{"formula": "Pb5SSe4", "sg": "I4/m", "xc": "LDA", "remark": "doubtful: the gap is so narrow that the bands may be inverted", "hole mass (harmonic mean over directions) [m_e]": 0.104}
{"formula": "CaO6Ra2Se", "sg": "Fm-3m", "xc": "PBEsol", "energy of formation [eV/atom]": -2.23}
{"formula": "Cl2I2K2Mg", "sg": "I4/mmm", "case": "neutral K vacancy defect, 35-atom supercell", "xc": "r2SCAN", "mean outward shift of the defect site's first shell of neighbours [Å]": 0.044, "largest shift of a host atom [Å]": 0.121}
{"formula": "SSeTa4", "sg": "Imma", "xc": "rev-vdW-DF2", "density of states within about 0.4 eV of the Fermi level [states/eV per atom]": 0.579, "energy of mixing from Ta2Se and Ta2S in the P4/nmm structure [meV/atom]": 4.360}
{"formula": "AuBaTe3Y", "sg": "Cmcm", "xc": "rMS-RPBEl", "volume [Å³/atom]": 32.7}
{"formula": "In3P2Sb", "sg": "P2_1", "xc": "PBEsol", "lattice constant a [Å]": 4.285, "lattice constant b [Å]": 7.057, "lattice constant c [Å]": 11.40}
{"formula": "Au6MgZn5", "sg": "Immm", "case": "(001)-oriented surface, film thickness 13.1 Å", "xc": "BEEF-vdW", "work function [eV]": 4.94}
{"formula": "Zr2PdH2", "case": "(100) film, about 8 Å thick, with O for the outermost H", "xc": "HSE06", "calculated band gap [eV]": 0.00}
{"formula": "AgZn2Zr3", "sg": "P4/mmm", "case": "vanadium substituting for Zr (13-fold site), sublattice concentration 1/12", "xc": "WC", "density of states within about 0.4 eV of the Fermi level [states/eV per atom]": 0.894, "spin polarisation near the Fermi level [%]": -0.93, "largest spin moment on one atom [μB]": 2.029}
{"formula": "TiPdSi", "sg": "Pnma", "case": "Zn substituting for Pd, 25% Zn", "xc": "r²SCAN+D3(BJ)-ATM", "calculated gap between filled and empty levels [eV]": 0.000}
{"formula": "Ag5Ba3", "sg": "Cmcm", "xc": "r2SCAN", "remark": "doubtful: it includes the strain energy of another functional's geometry", "energy of formation [eV/atom]": -0.27}
{"formula": "Zr2Ti4MoN7", "sg": "C2/m", "xc": "r2SCAN", "density of states within about 0.4 eV of the Fermi level [states/eV per atom]": 0.423}
{"formula": "AsCuO4", "sg": "I-4", "case": "Ag substituting for Cu, sublattice concentration 1/4", "xc": "PBEsol", "substitution energy [eV]": 0.96}
{"formula": "As3BrCa2O12Pb3", "sg": "P6_3/m", "xc": "PBEsol", "energy of formation [eV/atom]": -1.77}
{"formula": "Zn2Ge2SbP3", "sg": "C2", "xc": "r2SCAN", "volume [Å³/atom]": 21.8}
{"formula": "AgHfTa", "sg": "P4/nmm", "case": "(001)-oriented surface, film thickness 9.6 Å", "xc": "MS-PBEl", "work function [eV]": 4.07}